Computed values

## a free-standing (110) film of 6 cation layers cut from rutile (P42/mnm) TiO2, 2×1 cell, bare, doped with 1 Ge for Ti per 38 Å² cell, dopants in the second cation layer
r²SCAN on r²SCAN+rVV10 geometries results
remark: not checked against measurements
solution energy (taking up rutile GeO2 and giving off rutile TiO2): 0.284 eV per Ge
doping-induced shift of the dopant-side vacuum level relative to the far-side vacuum level: -0.02 eV